First-principles data

Crystal  Space group  Case  Theory  Result
hexagonal ordered W<sub>0.5</sub>Mo<sub>0.5</sub>Te<sub>2</sub>  P-6m2  (0001) biaxial strain, ε = -1.5%  GLLB-SC  computed E<sub>g</sub> (direct) 1.346 eV
rhombohedral CrFeO<sub>3</sub>  R32  -  rigid-ion Morse (force field)  isotropic shear modulus μ (Hill approximation) 114.0 GPa; Hill-averaged Young's modulus 294.0 GPa; Poisson's ratio (Hill) 0.290; polycrystalline longitudinal elastic wave velocity v<sub>l</sub> 8.484 km/s; S-wave velocity of the polycrystalline material 4.614 km/s; elastic-constant Debye temperature T<sub>D</sub> 719.4 K